r2SCAN+rVV10 run on 180-degree domain wall lying in (010) in ferroelectric Pca21 Hf0.875Ce0.125O2, with the tetragonal pattern kept and the polar layers in register, one random arrangement of 216 sites finished: a-axis length of the single-domain crystal = 5.270 Å, lattice constant b (of a single domain) = 5.076 Å, single-domain lattice parameter c = 5.103 Å
r²SCAN run on metallic silver [Fm-3m, #225], Cu_Ag–In_Ag defect pair, 108-site supercell (remark: not checked against measurements; only an order of magnitude, with no vibrational entropy) finished: common logarithm of the equilibrium pair formation constant at 100 °C (pairs over the product of unbound solutes, each normalised per host atom, at infinite dilution) = 1.7, common logarithm of the equilibrium pair formation constant at 400 °C (pairs over the product of unbound solutes, each normalised per host atom, at infinite dilution) = 1.6
PBE0-D3(BJ)//ωB97X-D3(BJ) run on removal of OH from gaseous ZrCl(OH)3 to leave ZrCl(OH)2 (remark: not checked against measurements) finished: D_0 = 5.24 eV
rev-vdW-DF2 run on cyclo[CH(CH2CH3)CH2CH2CH2CH2CH2] adsorbed on Ru(0001) (remark: this method missed its lab check) finished: adsorption energy, with more negative values meaning stronger binding = -0.92 eV, ΔE_form (ref. CH4(g) and H2(g)) = 4.08 eV
dielectric-dependent range-separated hybrid r2SCAN run on Ta_Mo in free-standing monolayer 2H-MoTe2 (remark: such values missed their lab check) finished: (0/-) defect level above the top of the valence band = 0.71 eV, (0/-) defect level below the bottom of the conduction band = 1.19 eV, ε(0/-1) vs. vacuum = -4.69 eV
rev-vdW-DF2 run on tantalum(V) iodide [Pnma, #62] finished: cell volume per atom = 39.3 Å^3/atom
PBEsol + harmonic transition-state theory on rescaled r2SCAN geometries and vibrations run on titanium disilicide [Cmcm, #63], migration of the H interstitial, no tunneling, in the fastest direction, along [100] (remark: not checked against measurements; most of the impurity would be trapped at vacancies, so a measured diffusivity would be lower) finished: log₁₀ D (D in m²/s) at 100 °C = -9.2, log₁₀ D (D in m²/s) at 400 °C = -7.9, log₁₀ D (D in m²/s) at 800 °C = -7.3, activation energy for diffusion from the Arrhenius slope at 400 °C = 0.22 eV, log10 D0 (D0 in m²/s, T = 400 °C) = -6.3
ωB97M-V//ωB97X-D3(BJ) run on dissociation of AsH(NH2)⁺ into AsH⁺ and NH2 in the gas phase (remark: not checked against measurements) finished: dissociation energy D_0 = 4.84 eV
rev-vdW-DF2//r2SCAN+rVV10 run on H-covered Si(001)-2×1, strained by +1.5% in its plane, reaction Sn (second layer) + Si (top layer) → Sn (top layer) + Si (second layer) (direct exchange between the top two layers; the two bonded atoms swap places directly, with no adatom or vacancy to help), 2.44 nm² cell (remark: not checked against measurements) finished: reaction energy = 0.08 eV
HSE06 run on alpha-quartz silicon(IV) oxide, Si vacancy, charge -3, spin 1/2, about C1 symmetry, nucleus: O with 1 Si at 1.57 Å, 2.35 Å from the atom with the most spin (remark: HSE06, which gave the structure, may spread the hole too far) finished: isotropic hyperfine parameter a for ¹⁷O = -119 MHz, A_dip(¹⁷O) (A∥ = A_iso + 2A_dip) = -42.3 MHz, electric quadrupole interaction constant eQV_zz/h of O-17 = -4.94 MHz, EFG asymmetry (Vxx − Vyy)/Vzz = 0.66, net unpaired spin inside the atomic Voronoi polyhedron = 0.271 electrons, l = 0 projected spin population in the atom's PAW sphere = 0.016 electrons
rev-vdW-DF2 run on dissociation of adsorbed CoF2 into adsorbed CoF and F on the Co/Si-terminated CoSi(100) surface (remark: this method missed its lab check; no saddle, as the path falls straight to the products) finished: Ea along the proposed path (from the adsorbed reactant) = 0.02 eV
transition-state theory on r2SCAN+rVV10 run on amorphous MgSiO3, reaction Mg-O + HF → Mg-F + H-O of one molecule with one Mg-O bond, at one 3.05 Å bond picked as typical, with the attacked Mg bonded to 5 O, and the leaving O to 2 Si at angles of 77° and 149° to the bond (remark: not checked against measurements; a learned potential made the glass; other bonds change too; the search is unsure in glasses with a metal; the attacked bond doesn't fully break; no tunnelling or back reaction) finished: log₁₀ k (k in s⁻¹, from the reactant complex, 400 °C) = 5.0, log₁₀ k (k in s⁻¹, from the reactant complex, 900 °C) = 8.5
r²SCAN run on single layer of MoS2, one impact of a neutral 15 eV Ar atom, incident along the normal, on a line that passes 1.44 Å from S at the top and 1.89 Å from S at the top, slab at 0 K, at the moment of the greatest force on the projectile (remark: not checked against measurements; one trajectory, not a mean) finished: potential energy referenced to the undisturbed surface and a distant projectile = 7.67 eV
r2SCAN+rVV10 run on phenol adsorbed on bare anatase TiO2(101), coverage 0.86 per nm², intact finished: net charge of the adsorbed species by Bader partitioning = 0.07 e, shift in the local vacuum level above the surface upon adsorption = -0.47 eV
HSE06 at r2SCAN's lattice run on α-aluminum(III) oxide, C-C pair (C_{Al}–C_{Al}), charge +2, Ci symmetry, local vibrational mode: the 2nd highest of 6, shared by the defect's C and C (remark: its lab check passed, but had no case like this) finished: harmonic frequency ω = 1531 cm^-1
r2SCAN + harmonic transition-state theory run on unsaturated bond on a Si atom bonded to three N atoms, close to the interface of Si3N4 on the polar faces of GaN, 5.1 Å into the amorphous Si3N4 from interface 2, the N face, (000-1), of GaN against Si3N4, total charge 0, reaction: Si• + H2 → Si-H + H (remark: one path at one site in one model; only H's modes are counted; no tunnelling; not checked against measurements) finished: KIE (kH/kD) of the forward reaction at 125 °C = 4.5, KIE (kH/kD) of the forward reaction at 400 °C = 2.8, deuterium kinetic isotope effect (kH/kD) for the backward reaction at 125 °C = 1.9, deuterium kinetic isotope effect (kH/kD) for the backward reaction at 400 °C = 1.6